Within optB86b-vdW on r²SCAN geometries, vacancy-mediated migration of Zr in cubic AuAl$_2$ (purple gold) (space group Fm$\bar{3}$m) (on Al's site, paired with a vacancy of Al) (remark: the same calculation in r2SCAN missed its lab check) is found to have a diffusion activation energy at constant vacancy concentration of 0.68 eV.